compound, space group, system, theory, lattice contribution to the thermal conductivity [W m-1 K-1], monoisotopic lattice thermal conductivity [W m-1 K-1], lattice thermal conductivity at a grain size of 100 nm [W m-1 K-1], lattice thermal diffusivity [mm²/s], CV [MJ/(m³ K)], heat-capacity-weighted anharmonic linewidth (% of frequency)
NiMn2O8, P-3, T/K = 300, r²SCAN+U+rVV10, 3.0, 3.0, 2.4, 1.4, 2.24, 2.9